compound	space group	case	theory	remark	result
a-Al₂O₃ slab with 7.2 surface OH per nm²	-	MoCl5 adsorbed on a full inhibitor layer of butanoic acid (bound by nPrCOOH + OH* → C4H7O2* + H2O; 4.5 per nm²), less one molecule per cell,, 1.11 nm² cell	transition-state theory on r2SCAN+rVV10	not checked against measurements; one patch of a glass that a learned potential made; the reference layer relaxed to a lower form; the slab has a lower form; with estimated vibrations	Arrhenius activation energy of molecular desorption (400 °C) 1.45 eV; log10 of the prefactor of molecular desorption in s⁻¹ (400 °C) 17.2; log10 of the rate constant of molecular desorption in s⁻¹ (250 °C) 3.2; log10 of the rate constant of molecular desorption in s⁻¹ (400 °C) 6.3; log10 of the rate constant of molecular desorption in s⁻¹ (550 °C) 8.3
zinc telluride (ZnTe)	-	Re at the Zn position (Re_Zn)	r2SCAN+rVV10	this charge state isn't settled	distance from the Re atom to its nearest neighbour, Te (charge +2) 2.59 Å; displacement of the Re atom from the lattice site (charge +2) 0.07 Å; distance from the Re atom to its nearest neighbour, Te (charge -1) 2.60 Å; displacement of the Re atom from the lattice site (charge -1) 0.06 Å; distance from the Re atom to its nearest neighbour, Zn (charge -2) 2.49 Å; displacement of the Re atom from the lattice site (charge -2) 0.40 Å
aqueous-phase Si–N bond scission by HF + H₃O⁺ in the SiCN model cluster Si(NH₂)₃-N(CH₃)₂	-	3 further explicit waters, etchant at 1 mol/L, its parts already together, associative path	ωB97M-V/C-PCM//B3LYP-D4	this method missed its lab check; probably overstates the barrier, as another protonated group would leave first; ωB97M-V's Si-N barriers are far below those from measured etch rates	Gibbs energy barrier at 25 °C (largest rise from the reactants or any minimum reached first) 37.4 kJ/mol; log10 of the Eyring rate per bond in s⁻¹ (25 °C, 1 mol/L of preassociated etchant) 6.2
polar o-phase (Pca21) HfO₂ (100) film with 6 layers of metal ions and vacuum on both sides	-	polar axis c, 1×2 cell, bare, doped with 2 Gd for Hf and 1 O vacancy per 51 Å² cell, dopants in the middle layers	r2SCAN+rVV10	not checked against measurements; the doped film is only metastable	solution energy (taking up bixbyite Gd2O3 and giving off monoclinic HfO2) 0.765 eV per Gd; magnitude of the change on doping in the vacuum-level step 0.44 eV
amorphous Si₃N₄ surface with 4.3 NH₂ nm⁻² and 4.3 NH nm⁻²	-	reaction [C7H5O2]* + HfCl4 → Cl* + [C7H5O2]HfCl3 at a full inhibitor layer of benzoic acid (bound by PhCOOH + NH2* → C7H5O2* + NH3; 4.3 per nm²), 1.16 nm² cell	ωB97M-V//r2SCAN+rVV10	not checked against measurements; its edge-sharing tetrahedra may be unusually reactive; one patch of a glass that a learned potential made; the slab has a lower form	reaction energy (from the separated reactants to the adsorbed products) 0.44 eV; reaction energy (from the separated reactants to the separated products) 0.44 eV
gas-phase dissociative ionization e⁻ + Si(nPr)Cl2 → SiCl2⁺ + nPr + 2 e⁻	-	-	CCSD(T)//ωB97X-D3(BJ)	not checked against measurements	thermochemical threshold energy at 0 K 11.53 eV
vanadium trialuminide (Al₃V)	I4/mmm	vacant Al site (Va_Al), the 2b Al site, D022 structure	PBEsol + defect scattering theory	not checked against measurements; only the initial slope, as a whole at.% may add far less; may not be converged with the cell's size	residual resistivity in the dilute limit (averaged over directions) 157 μΩ cm per at.%
reaction Cu(CH3N(CH3)CH2C(CH3)O)(dmap)* → Cu(dmap)* + CH3N(CH3)CH2C(CH3)O* on Cu(111)	-	dmap: 1-dimethylamino-2-propoxide	rev-vdW-DF2	this method missed its lab check; no saddle was found on the path	energy of the proposed path's top above the adsorbed reactant 0.14 eV
gas-phase dissociative electron attachment e⁻ + ZrCl3(NEt2) → ZrCl2(NEt2) + Cl⁻	-	-	PBE0-D3(BJ)//ωB97X-D3(BJ)	not checked against measurements	thermochemical threshold energy at 0 K 1.47 eV
F on O's site in amorphous InGaZnO4	-	at an O site originally bonded to Zn at 1.96 Å, In at 2.03 Å, In at 2.08 Å, Fermi level at the conduction band minimum, against ½F2 and ½O2	HSE06 (relaxed in HSE06)	a learned potential made the glass; not checked against measurements; one site in one model; the ion has left its site, so it's more like an interstitial near a neutral vacancy; includes a lasting rearrangement of the glass	formation energy (charge -1) -0.66 eV
bare C54-TiSi2(001)	-	surface Ti atom (bonded to 2 H and 8 Si, and to B of the adsorbate; 0.1 Å above the adsorbate-free surface's top heavy atom) beside reacted B2H6 (rearranged), coverage 0.64 per nm²	r2SCAN+rVV10	the thin slab distorts; the surface is metastable, as it has a lower form; other products may be lower	shortest bond length Ti-H 2.08 Å; longest bond length Ti-H 2.12 Å; shortest bond length Ti-Si 2.64 Å; longest bond length Ti-Si 2.87 Å; bond length Ti-B (to the adsorbate) 2.49 Å
amorphous indium gallium oxide with an atomic In:Ga ratio of 3:1	-	O atom (bonded to 3 In; 3.22 Å from the defect) at interstitial H (charge -1; as a hydroxyl; nearest metals In at 2.4 Å, In at 2.5 Å, In at 2.6 Å, Ga at 2.9 Å and In at 2.9 Å)	HSE06 on r2SCAN geometries	such values missed their lab check; a learned potential made the glass; it may ionize in a larger cell; metals trap two of the electrons, and in HSE06 such forms are almost never as stable as charge +1	quadrupole coupling C_Q of ¹⁷O 5.29 MHz